InGaS2 (P-6m2), -0.75% uniaxial strain along [1-100] by PBE+D3(BJ) => me* 0.17 m_0